Simulation summary

## YHf2Co2 (space group I4/mmm)
DFT-r2SCAN results
optical reflectivity R at 450 nm: 51 %
optical reflectivity R at 550 nm: 56 %
optical reflectivity R at 633 nm: 49 %
optical reflectivity R at 650 nm: 49 %

## GaIn5Ca2 (space group I4/mmm)
DFT-r2SCAN results
calcium electric field gradient (Vzz): 0.14 ×10²¹ V/m²
Ca-site field-gradient asymmetry parameter: 0.74
absolute value of eQV_zz/h at the calcium nucleus: 0.134 MHz
frequency of the uppermost Ca NQR line: 0.027 MHz
gallium electric field gradient (Vzz): 4.09 ×10²¹ V/m²
Ga-site field-gradient asymmetry parameter: 0.00

## Tl2PbGeCl6 (space group C2/m)
r²SCAN + spin-orbit coupling results
spin splitting of the valence band: 0.00 meV
VB spin-splitting coefficient α: 0.00 eV Å
conduction-band spin-orbit splitting ΔSO: 1.02 eV
conduction-band spin splitting Δc: 0.00 meV
spin-splitting strength α in the conduction band: 0.00 eV Å

## V5Ti3O16 (space group Cm)
r²SCAN+U results
hydrostatic pressure coefficient of the energy gap: -3.0 meV/GPa
computed hydrostatic deformation potential of the gap (dE_g/dlnV): 0.41 eV
computed volume deformation potential of the minimum direct band gap: 0.49 eV
d ln M/d ln V: 0.45
bulk modulus (K): 139 GPa

## InF3 (space group Im-3)
DFT-r2SCAN results
enthalpy of formation: -2.80 eV atom⁻¹
experimental value: InF3 (R-3c): formation enthalpy -1189 kJ/mol

## Pb2MoP3O11 (space group P21/c)
r²SCAN+U shifted to the HSE06 gap results
static refractive index n(0): 1.91
high-frequency dielectric constant: 3.64
real part of the complex refractive index at 589 nm: 1.95
optical birefringence (λ → ∞): 0.030
Δn at 589 nm: 0.033
Abbe number (νd): 31

## Ga2GeO5 (space group Pnnm)
DFT-r2SCAN results
germanium electric field gradient (Vzz): 4.48 ×10²¹ V/m²
Ge-site field-gradient asymmetry parameter: 0.65
absolute value of eQV_zz/h at the germanium nucleus: 21.2 MHz
frequency of the uppermost Ge NQR line: 3.41 MHz

## PdCrO2 (space group R-3m)
r²SCAN+U results
remark: metallic, and in good metals electrons carry most of the heat
PBEsol Wiedemann-Franz electronic thermal conductivity κel at 300 K: 110 W/(m K)
B/G: 2.60
longitudinal acoustic velocity: 6.38 km/s
shear sound velocity: 3.22 km/s
mean sound velocity vm: 3.61 km/s
Debye temperature TD: 480 K
minimum lattice thermal conductivity κ_min: 1.4 W/(m K)